Crystal & Symmetry & System & Method & Result \\
\hline
YScAs & P4/nmm & (101) surface, 3.6 Å film & DFT (r2SCAN) & computed E$_{g}$ 0.0 eV \\
orthorhombic Fe4 Mn1 Ni1(010) slab & Amm2 & 7.1 Å slab & hybrid DFT (HSE06) & net spin moment 2.8 Bohr magnetons per atom \\
Pt4AgCu5 & P4/mmm & (101) surface, 8.1 Å film & DFT (r2SCAN) & work function 4.8 eV \\
rhombohedral Co1 Cu2 Pt2(11$\bar{2}$0) slab & R3m & 4.0 Å slab & DFT (PBEsol) & average nearest-neighbor distance 2.466 angstrom; film thickness (nucleus to nucleus) 2.658 angstrom; shortest interatomic distance 2.155 angstrom \\